Calculated properties

RPBE//rev-vdW-DF2 run on bond-breaking step SiH4* → SiH3* + H* on chlorine-precovered ruthenium (0001), 6.9 Cl nm⁻², 1.02 nm² cell (remark: it may split as it lands) finished: activation barrier relative to the adsorbed reactant = 0.31 eV
RPBE//rev-vdW-DF2 run on reaction Ir(MeCp)(cod)* → Ir(cyclo[C(CH2)CHCHCHCH])(cod)* + H* on Ir(111) precovered with 5.6 CO per nm², 1.61 nm² cell, cod: 1,5-cyclooctadiene (remark: the reactant is unbound in this method, so this means little) finished: activation barrier relative to the adsorbed reactant = 1.01 eV